At the DD-PBE0 on HSE06 geometries level, the Cl_O–La_Zr complex in monoclinic zirconium dioxide (P21/c) (charge +1, spin 1/2, on the O site with 3 Zr at a mean 2.09 Å, about C1 symmetry, nucleus: Zr with 6 O at 2.04 to 2.23 Å and 1 Cl at 2.60 Å, 4.94 Å from the atom with the most spin) (remark: this charge is never the stable one) shows a quadrupolar coupling constant of ⁹¹Zr of -45.6 MHz and an integrated spin magnetization in the atom's Voronoi volume of 0.016 electrons. According to DD-PBE0 on HSE06 geometries, Al on Zr's site next to Ga on Hf's site in HfZrO4 (Pc) (polar orthorhombic phase, Hf and Zr in alternate (001) planes, charge -1, spin 1/2, about C1 symmetry, nucleus: Zr with 7 O at 2.01 to 2.42 Å, 2.42 Å from the atom with the most spin) (remark: this charge is never the stable one) has a quadrupolar coupling constant of ⁹¹Zr of -36.9 MHz and an integrated spin magnetization in the atom's Voronoi volume of -0.009 electrons.